FePtP6 (iron platinum phosphide) [C2/m, #12], interstitial He atom / r2SCAN (remark: in a cell of 16 atoms) / binding energy of one added He atom: -0.17 eV / volume that one added He atom takes up: 0.6 Å³
Pt2B (platinum boride) [P-3m1, #164], (01-11) slab / vdW-DF-cx / work function: 5.53 eV
Ce3Y5O13 (cerium yttrium oxide) [R-3, #148] / HSE06 / calculated least direct gap: 0.40 eV
Sc2Si2Te3Se3 [P1] / r2SCAN / volume: 29.1 Å³ per atom
Y6GeV5O24 [I-4m2] / r2SCAN+U (remark: the magnetic order is undecided) / largest atomic moment: 0.16 μB / magnetisation: 0.02 T / lead of parallel spins over the best other order: 0.0 meV per magnetic atom
La7In3O2 (lanthanum indium oxide) [Cmmm, #65], (010) slab / RPBE (remark: on (010), next to La) / barrier to splitting gaseous N2 in RPBE: 0.49 eV / barrier to splitting adsorbed N2 in RPBE: 0.52 eV
monoclinic vanadium trioxide / r2SCAN+U / largest atomic moment: 1.46 μB / magnetisation: 0.00 T / lead of parallel spins over the best other order: -28 meV per magnetic atom [lab value: ordered moment = 1.2 μB (monoclinic, for V, neutron diffraction)]
InTaF6 [Ia-3] / r2SCAN / bulk modulus: 17 GPa
Sc4Zr2Ti3Al19 [Pmmm], (117) surface / r2SCAN / work function: 4.24 eV
Ba(O2)2 [Immm] / r2SCAN+rVV10 / net magnetic moment: 0.40 μB per atom
Au2Cd [Cmcm] / r2SCAN / volume: 18.3 Å³ per atom
Sr2Bi3FeO12 [P-31m], element: O / r2SCAN / energy of a vacancy of O in a face: -0.77 eV